Simulation summary

Formula, Space group, Case, Theory, Remark, Result
RhPd2Pt6, Immm, -, HSE06, -, density of states within about 0.4 eV of the Fermi energy 1.242 states/eV per atom; RhPt8–RhPd8 mixing energy (I4/mmm endmembers as reference) -11.03 meV per atom
α-SnO, -, "Br replacing O (Br_O), 1/16 substitution", LDA, -, substitution energy 3.7 eV
La4Cu2O, I4/mmm, "(100) surface, 7.4 Å film", HISS, -, density of states within about 0.2 eV of the Fermi energy 0.791 states/eV per atom
ScSbSe, -, "(110)-cut slab, ~11 Å thick, indexed on the ordered crystal's axes, outermost Sc replaced by In", HSE06, -, calculated bandgap 0.0 eV
Hf4NiAl, I422, -, r²SCAN, -, lattice parameter a 6.718 Å; unit-cell parameter c 5.001 Å
FrCrSe2, -, "(11-20)-cut slab, ~8 Å thick, indexed on the ordered crystal's axes, outermost Fr replaced by Cs", HSE06, -, ionization potential (IP) 3.8 eV
TiZnIn2, P4/mmm, "Cd replacing Zn (Cd_Zn), 1/8 substitution", r²SCAN+SOC, -, substitution energy 0.2 eV
Ti5Se4, I4/m, "Ir replacing Ti (Ir_Ti) (12-fold site), 1/15 substitution", LDA, -, density of states within about 0.4 eV of the Fermi energy 0.806 states/eV per atom
WMoS3Se, -, "In replacing W (In_W) in a sheet, 1/6 substitution", HISS, doubtful, ionization potential (IP) 6.4 eV
ScInS2, P6_3/mmc, -, HSE06, -, electron band mass 0.40 m_0
Sc4ZrCu5, P4/mmm, "(101) surface, 12.6 Å film", HSE06, -, density of states within about 0.2 eV of the Fermi energy 0.546 states/eV per atom
La2BiSbTe2, P-4m2, "neutral Bi-on-La antisite (Bi_La), 24-atom supercell", HSE06, -, calculated energy of the lowest unoccupied state relative to the highest occupied state 0.000 eV
La4Ni3Pb4, R3, -, LDA, -, density of states within about 0.4 eV of the Fermi energy 0.783 states/eV per atom
La3ZnN, -, "(11-20)-cut slab, ~11 Å thick, indexed on the ordered crystal's axes, outermost La replaced by Lu", HSE06, -, calculated bandgap 0.0 eV
Mg2Ge, P4/nmm, -, HSE06, -, density of states within about 0.4 eV of the Fermi energy 0.218 states/eV per atom
Sc6Sn2S, P-3m1, -, r²SCAN, -, volume per atom 22 Å³ per atom